Simulation summary

crystal & system & functional & ¹³C hyperfine tensor eigenvalue with the smallest absolute value [MHz] & middle principal component of the carbon-13 HFC tensor (ordered by magnitude) [MHz] & principal ¹³C hyperfine coupling constant of largest magnitude [MHz] & core contribution to A_iso(¹³C) [MHz] \\
\hline
zinc blende SiC & silicon-site manganese (Mn_{Si}), 3C polytype, charge 0, spin 3/2, about Cs symmetry, nucleus: C with 3 Si at 1.85 to 1.89 Å and 1 Mn at 1.97 Å, 1.97 Å from the atom with the most spin & hybrid DFT (HSE06) & -13.3 & -16.2 & -25.0 & 5.59 \\